DFT results

HfAsBi (space group P4/nmm) | TM | density of states within about 0.2 eV of the Fermi level: 0.283 states/eV per atom
FeNi2Ge (space group Fm-3m) | PBEsol+SOC | density of states within about 0.2 eV of the Fermi level: 0.866 states/eV per atom | largest spin moment on one atom: 2.748 μB | largest orbital moment on one atom, in size: 0.054 μB
Pt2AgB (space group P-3m1) | DFT-HSE06 | density of states within about 0.2 eV of the Fermi level: 0.212 states/eV per atom | mean Fermi velocity: 7.798 10⁵ m/s
Ga3Al2N3As2 (space group R3m) | HISS | density of states within about 0.2 eV of the Fermi level: 0.061 states/eV per atom
HfTe2 (hafnium(IV) telluride) (space group P6_3mc), +1% biaxial strain in the (0001) plane | optB88-vdW | density of states within about 0.2 eV of the Fermi level: 0.204 states/eV per atom | energy relative to the unstrained cell: 1.844 meV/atom | mean in-plane stress, positive in tension: 0.906 GPa
YVB4 (space group P6/mmm) | optB88-vdW | density of states within about 0.2 eV of the Fermi level: 0.213 states/eV per atom
SrPdSn2Si (space group I4mm) | DFT-r2SCAN | density of states within about 0.2 eV of the Fermi level: 0.297 states/eV per atom
CaIn3 (space group Pm-3m) | DFT (LDA) | density of states within about 0.2 eV of the Fermi level: 0.449 states/eV per atom | mean Fermi velocity: 9.577 10⁵ m/s | shear modulus (Hill average): 27.13 GPa | Young's modulus (Hill average): 68.66 GPa | elastic constant C11: 79.35 GPa | elastic constant C12: 33.50 GPa
MoVFeAl (space group P4mm), on the lattice of MoMnFeAl | WC | density of states within about 0.2 eV of the Fermi level: 1.010 states/eV per atom | mean Fermi velocity: 1.750 10⁵ m/s | spin polarisation near the Fermi level: -29.50 % | largest spin moment on one atom: 0.881 μB
SrCaPd2Zn (space group Imm2) | DFT (LDA) | density of states within about 0.2 eV of the Fermi level: 0.417 states/eV per atom
HfZr2CN2 (space group Immm) | DFT-r2SCAN | density of states within about 0.2 eV of the Fermi level: 0.256 states/eV per atom | Drude plasma energy (mean over directions): 6.935 eV | resistivity times mean free path, ρλ (mean over directions): 9.763 10⁻¹⁶ Ω m²
BeHgGe2As4 (space group I-42m) | PBEsol+D3(BJ) | density of states within about 0.2 eV of the Fermi level: 0.076 states/eV per atom
GaSbOS2 (space group P4/nmm) | r2SCAN+rVV10 | density of states within about 0.2 eV of the Fermi level: 0.147 states/eV per atom
α-zirconium (space group P6_3/mmc), +1.5% shear strain between [11-20] and [0001] | optB88-vdW | density of states within about 0.2 eV of the Fermi level: 1.139 states/eV per atom | mean Fermi velocity: 2.843 10⁵ m/s | Drude plasma energy (mean over directions): 3.953 eV | resistivity times mean free path, ρλ (mean over directions): 13.86 10⁻¹⁶ Ω m²
HfZrNb2Si2 (space group I4mm) | DFT-PBEsol | density of states within about 0.2 eV of the Fermi level: 0.471 states/eV per atom
ZnIn2 (space group I4/mcm) | DFT-r2SCAN | density of states within about 0.2 eV of the Fermi level: 0.353 states/eV per atom